Computed values

Compound & Space group & Method & Remark & Formation energy from the elements [eV atom⁻¹] \\
\hline
LaAgOSe & P4/nmm & LDA & doubtful: it includes the strain energy of another functional's geometry & -2.15 \\
Cs2AgNbS4 & Fddd & r2SCAN & - & -1.26 \\
Co₂PtNi₂ & C2/m & PBEsol & - & -0.04 \\
CdHg2Zn2Se5 & Imm2 & PET-MAD-S 1.6 (machine-learned potential) & - & -0.59 \\
SrPd₅Bi₂ & Immm & HSE06 & doubtful: it includes the strain energy of another functional's geometry & -0.55 \\
Ba₃Al₂SnO₉ & P-3m1 & r2SCAN & - & -2.68 \\
Bi7SbP6Se2 & Cm & HSE06 & - & 0.07 \\
Pd₄Si & Fdd2 & r2SCAN+D3(BJ)-ATM & - & -0.42 \\
Mn2Co8Al3In3 & Pm & r2SCAN & - & -0.13 \\
TaSn2 & P6422 & r2SCAN+SOC & - & 0.13 \\
MgLaY & I4mm & r2SCAN & - & -0.05 \\
ThPtAl & P-62m & HSE06 & doubtful: it includes the strain energy of another functional's geometry & -1.25 \\